Computed values

| compound | space group | functional | remark | bulk modulus [GPa] |
|---|---|---|---|---|
| Ca3SnTe4 | Pm-3m | PET-MAD-S 1.6 (machine-learned potential) | - | 41 |
| Cu2InAlO4 | P-3m1 | SevenNet-0 (machine-learned potential) | - | 139 |
| Ti2BiAlO6 | R3 | SevenNet-0 (machine-learned potential) | - | 148 |
| K2O6BrCl | R3m | DFT (LDA) | - | 29 |
| ordered RuGe0.5Si0.5 | P2_1 | PET-MAD-S 1.6 (machine-learned potential) | - | 156 |
| Zr2Pt2GeSi | R3m | PET-OMat-S+D3(BJ) (machine-learned potential) | - | 161 |
| WVO4 | Cmmm | MACE-MPA-0 (machine-learned potential) | doubtful: it relaxed to a cell whose proportions differ from the given one's by over 8% | 186 |
| Sc3CuAu2Si3 | Amm2 | PET-OMAD-S (machine-learned potential) | - | 120 |
| Fe2CoAl | P4/mmm | EAM (force field) | doubtful: it relaxed to a cell whose proportions differ from the given one's by over 8% | 130 |
| CdTiPAs | R3m | DFT-PBE | - | 56 |
| Pb4SnS2Te3 | R-3m | MACE-MPA-0 (machine-learned potential) | - | 42 |
| In3GaSb4 | Cm | DFT-PBE | - | 38 |